Computed values

compound & space group & system & functional & N(E) within ~0.4 eV of EF [states/eV per atom] \\
\hline
In5N2PAs2 & Cm & neutral As vacancy (site 2 of 2), 30-atom cell & DFT-PBEsol & 0.217 \\